{"formula": "monoclinic NbW2AgAl5", "sg": "C2", "case": "+1% isotropic strain within the (100) plane", "xc": "WC", "electronic DOS in a window of about ±0.2 eV centered on the Fermi energy [states/eV per atom]": 0.546}